DFT results

compound, theory, Mo-F distance to the leaving ligand in the reactant [Å], total Wiberg-Mayer bond order to the leaving ligand, relaxed force constant of the bond that breaks [N/m], Bader charge on the leaving ligand in the reactant [e], electronic dissociation energy to unrelaxed fragments [kJ/mol]
gas-phase reaction MoFCl5 → MoCl5 + F, PBE0-D3(BJ), 1.845, 0.76, 386, -0.56, 351